Computed values

[r²SCAN] LiPbSbS3 (P21/m): m*_DOS,h = 0.85 m_0, effective density of states at the valence band edge at 300 K = 2e+19 cm^-3, E(VB) − E(VB−1) = 0.13 eV